First-principles data

hexagonal close-packed nickel, -0.8% isotropic strain within the (112̄0) plane | GGA-PBEsol | wavenumber of the lowest-lying optical phonon at the Brillouin zone centre (negative if imaginary) 143.8 cm^-1
AsP₄TaO₁₀ (Pc) | MACE-MPA-0 (machine-learned potential) | wavenumber of the lowest-lying optical phonon at the Brillouin zone centre (negative if imaginary) 48.67 cm^-1
carbon (C), ultrathin sheet | GGA-PBE | wavenumber of the lowest-lying optical phonon at the Brillouin zone centre (negative if imaginary) 874.7 cm^-1
wurtzite GaP (P63mc), +2% biaxial strain in the (10-10) plane | DFT-LDA | wavenumber of the lowest-lying optical phonon at the Brillouin zone centre (negative if imaginary) 76.95 cm^-1
alumina (Al₂O₃) (R3m) | GGA-PBEsol | wavenumber of the lowest-lying optical phonon at the Brillouin zone centre (negative if imaginary) 225.7 cm^-1
Cd₂AsBr (R3m) | MACE-MPA-0 (machine-learned potential) | wavenumber of the lowest-lying optical phonon at the Brillouin zone centre (negative if imaginary) 24.97 cm^-1
WCrO6 (P4mm) | GGA-PBE | wavenumber of the lowest-lying optical phonon at the Brillouin zone centre (negative if imaginary) -663.9 cm^-1
KCd₄P₃ (R3̄m), +1.5% isotropic strain within the (0001) plane | PET-OMAD-S (machine-learned potential) | wavenumber of the lowest-lying optical phonon at the Brillouin zone centre (negative if imaginary) 35.17 cm^-1
TaAl₁₂ (Im3̄) | MACE-MPA-0 (machine-learned potential) | wavenumber of the lowest-lying optical phonon at the Brillouin zone centre (negative if imaginary) 126.1 cm^-1
ReO3-type tungsten trioxide, -0.75% isotropic strain within the (110) plane | SevenNet-0 (machine-learned potential) | wavenumber of the lowest-lying optical phonon at the Brillouin zone centre (negative if imaginary) -84.73 cm^-1
TaNbO4 (Cmmm) | CHGNet 0.3.0 (machine-learned potential) | wavenumber of the lowest-lying optical phonon at the Brillouin zone centre (negative if imaginary) 43.60 cm^-1
GaBNP (P3m1), under 5 GPa | WC | wavenumber of the lowest-lying optical phonon at the Brillouin zone centre (negative if imaginary) 150.8 cm^-1